Q: What does HSE06 give for Au4Al (Cmmm)?
A: The DOS near EF (about ±0.2 eV) is 0.244 states/eV per atom.

Q: What does PBEsol give for the (0 1 0) face of Mg3IrCu (Cmcm) (16.4 Å thick film)?
A: The DOS near EF (about ±0.2 eV) is 0.384 states/eV per atom.

Task: estimate the HSE06 result for substitutional K on the Cs site in CsLiCdTe2 (I-4m2) (1 of 9 replaced).
Answer: calculated widest band gap in the vicinity of the Fermi level 2.352 eV and calculated HOMO-LUMO energy gap ΔEHL 2.352 eV

Q: What does PET-OMat-S (machine-learned potential) give for ZrFeNi2Pd2 (Imm2)?
A: The maximum phonon frequency at Γ (simulation cell) is 357.7 cm^-1.

Q: What does r2SCAN+rVV10 give for the (11-20) surface of CsCrSe2 (R-3m) (7.7 Å film)?
A: The EA is 2.88 eV.

Task: estimate the PET-OMAD-S (machine-learned potential) result for a neutral In vacancy defect (next to 4 Sb) in ordered In0.6Al0.4As0.2Sb0.8 (C2) (pure-element reservoirs, 30-atom supercell).
Answer: formation enthalpy 2.16 eV

Task: estimate the HSE06+BSE result for SiO2 (P6_322).
Answer: electron–hole binding energy of the lowest direct excitonic state 1.453 eV and real part of the complex refractive index at 589 nm with excitonic effects 1.481
Experimentally, SiO2 (quartz, P3121) has a refractive index of 1.553 (at 589.3 nm, 293 K). Experimentally, SiO2 (α-quartz, P3121) has an exciton binding energy of 0.6 eV (single crystal, approximate, absorption edge minus first exciton peak).

Task: estimate the r2SCAN result for a neutral Cs interstitial in Cs2IrPdO6 (P-3m1) (30-atom cell) (remark: not the ground state).
Answer: total spin magnetic moment of the cell 8 μB and largest local magnetic moment (spin contribution) 1.216 μB

Q: What does r2SCAN+SOC give for substitutional Ga on the Si site in BaZnSi (P6_3/mmc) (12.5% Ga substitution)?
A: The DOS near EF (about ±0.4 eV) is 0.394 states/eV per atom.

Q: What does r2SCAN give for the (0 0 1) face of CoNi2Al4 (C2/m) (12.4 Å thick film)?
A: The DOS near EF (about ±0.2 eV) is 0.594 states/eV per atom.

Q: What does MACE-MPA-0 (machine-learned potential) give for the (1 1 0) face of CrMnCoSi (F-43m) (4.0 Å thick film)?
A: The surface energy is 1.94 J/m².

Q: What does PET-OMAD-S (machine-learned potential) give for Ga3Al2BAs6 (Cm)?
A: The VRH shear modulus G is 40.29 GPa, the E_Hill is 101.8 GPa, the Poisson's ratio from the Hill-averaged bulk and shear moduli is 0.263, the empirically predicted hardness HV is 6.083 GPa, the longitudinal sound speed in the polycrystalline material is 5.142 km s⁻¹ and the transverse acoustic velocity vT in polycrystalline form is 2.917 km s⁻¹.

Q: What does PET-OMat-S (machine-learned potential) give for Fe3Pt2Pd (P4/mmm)?
A: The bulk modulus B0 is 121 GPa.

Q: What does r2SCAN give for Be8Se5O3 (Cm)?
A: The density ρ is 4.152 g/cm^3, the nearest-neighbor distance averaged over all atoms is 1.854 Å, the unit cell dimension a is 11.48 Å, the unit cell dimension b is 6.690 Å, the c is 5.365 Å and the conventional unit cell angle β is 90.01 degrees.

Task: estimate the PBEsol result for a sheet of ordered MoS0.5SeTe0.5.
Answer: calculated widest band gap in the vicinity of the Fermi level 1.436 eV and calculated HOMO-LUMO energy gap ΔEHL 1.436 eV

Task: estimate the optPBE-vdW result for the (1 0 1) face of HfTi2Ge2 (P4/mbm) (12.2 Å thick film).
Answer: E_vac − EF 3.99 eV